Calculations on Cu2Mo2Te5 (P21/m) with r2SCAN+rVV10 yield a formation energy of -0.13 eV atom⁻¹.
With r2SCAN+U, we obtain for Al2NiO5 (Pnnm) a formation energy of -2.27 eV atom⁻¹.
With r2SCAN, we obtain for Al6CuFe2Pd3 (P-3m1) a formation energy of -0.55 eV atom⁻¹.
Calculations on Lu2Zn2O5 (Pnnm) with r2SCAN yield a formation energy of -2.80 eV atom⁻¹.
Calculations on K2Nd2OSb2 (I4/mmm) with r2SCAN yield a formation energy of -1.58 eV atom⁻¹.
With r2SCAN, we obtain for Mn4N3 (I4/mmm) a formation energy of -0.56 eV atom⁻¹.
With r2SCAN+rVV10, we obtain for Cu3Ge10Ni9Si2 (Pm) a formation energy of -0.20 eV atom⁻¹.
With r2SCAN+rVV10, we obtain for AgNiPS4 (P21/c) a formation energy of -0.30 eV atom⁻¹.
Calculations on FeMnO3 (Cc) with r2SCAN+U yield a formation energy of -1.83 eV atom⁻¹.
Calculations on Ag3AlGe2 (P-4m2) with r2SCAN yield a formation energy of 0.16 eV atom⁻¹.
Calculations on Bi5CsFe6O17 (C2) with r2SCAN+rVV10 yield a formation energy of -1.44 eV atom⁻¹.
Calculations on B2Fe4MnSi (I4/mcm) with r2SCAN yield a formation energy of -0.28 eV atom⁻¹.
Calculations on InCrBr7 (P-1) with r2SCAN+U+rVV10 yield a formation energy of -0.81 eV atom⁻¹.
Calculations on N4Nb5 (P31m) with r2SCAN yield a formation energy of -1.19 eV atom⁻¹.
With r2SCAN+rVV10, we obtain for SbTe4Ti (C2/m) a formation energy of -0.44 eV atom⁻¹.
With r2SCAN, we obtain for Fe2GaTi (I4/mmm) a formation energy of -0.20 eV atom⁻¹.
With r2SCAN, we obtain for GeO2Zr2 (Cmcm) a formation energy of -2.48 eV atom⁻¹.
Calculations on Li8Mn3GeO9 (Cm) with r2SCAN+U yield a formation energy of -2.03 eV atom⁻¹.
With r2SCAN, we obtain for Ga2GeSb (I-42d) a formation energy of -0.03 eV atom⁻¹.
Calculations on MoPNSe3 (P-1) with r2SCAN+rVV10 yield a formation energy of -0.44 eV atom⁻¹.
Calculations on CuSn2Bi3 (P-3m1) with r2SCAN+rVV10 yield a formation energy of 0.17 eV atom⁻¹.
With r2SCAN+rVV10, we obtain for F6NbSn (P42/nmc) a formation energy of -3.00 eV atom⁻¹.
With r2SCAN, we obtain for CoFeSi2 (P21) a formation energy of -0.40 eV atom⁻¹.
With r2SCAN+rVV10, we obtain for S4TiW (P21/m) a formation energy of -1.10 eV atom⁻¹.
With r2SCAN, we obtain for BaNiC (P-3m1) a formation energy of -0.09 eV atom⁻¹.
Calculations on CrF7O2Tc2 (C2/c) with HSE06 yield a formation energy of -2.38 eV atom⁻¹.
With r2SCAN+rVV10, we obtain for AuMgS4ScSi (P3m1) a formation energy of -1.09 eV atom⁻¹.
With PBEsol, we obtain for C3Cr2Mn3Ti3 (P4/mmm) a formation energy of -0.43 eV atom⁻¹.
Calculations on BFe6P2 (P-62m) with revTPSS yield a formation energy of -0.43 eV atom⁻¹.
Calculations on GaOSr (C2/m) with r2SCAN yield a formation energy of -1.92 eV atom⁻¹.
Calculations on HgNi3O4 (P-3m1) with r2SCAN+U yield a formation energy of -1.02 eV atom⁻¹.
With r2SCAN+rVV10, we obtain for GeO7Ru2 (Fmmm) a formation energy of -1.19 eV atom⁻¹.